| crystal | space group | method | remark | energy relative to the diamond cubic phase [meV atom⁻¹] |
|---|---|---|---|---|
| hexagonal diamond Si | P6₃/mmc | GGA-PBE | doubtful: it includes the strain energy of another functional's geometry | 11.57 |